Simulation summary

1. gaseous Si(OH)(OtBu)3⁺, doublet, cation of: tris(tert-butoxy)(hydroxy)silane: ωB97X-D3(BJ) lowest Hirshfeld spin population on one tert-butoxo ligand 0.01, highest Hirshfeld spin population on one tert-butoxo ligand 0.94